First-principles data

Compound  Symmetry  Case  Theory  Remark  Result  observed
Ag7Cd  Cmmm  +2% biaxial strain in the (010) plane, other dimensions held  GGA-PBEsol  -  average nearest-neighbor distance 2.913 Å; minimum first-shell distance around Ag 2.909 Å; distance from Ag to its farthest first-shell neighbor 2.972 Å  -
ferroelectric NbLiO3  R3c  -  DFT-LDA  -  formation energy from the elements -2.92 eV per atom  formation enthalpy = -1365.2 kJ/mol (hexagonal, 298 K)
monoclinic VTaSe5  Pm  +1% biaxial strain in the (001) plane  PET-OMat-S+D3(BJ) (machine-learned potential)  -  volume per atom 27.8 Å3/atom  -
monoclinic WAs2O7  P2_1/c  +1.6% biaxial strain in the (010) plane  DFT-LDA  -  volume per atom 13.8 Å3/atom  -
pyrite-type NiAs2  Pa-3  -  SevenNet-0 (machine-learned potential)  -  B_0 113 GPa  -
tetragonal NbHfPb2O6  P4mm  at 9 GPa  PET-MAD-S 1.6 (machine-learned potential)  -  enthalpy relative to the P4/mmm phase 7.02 meV/atom  -
trigonal Y2LuLaO6  P3m1  -  GGA-PBE  doubtful  electron band mass 1.67 m₀  -
MgHg3Te4  Cm  -  GGA-PBE  -  volume per atom 36.6 Å3/atom  -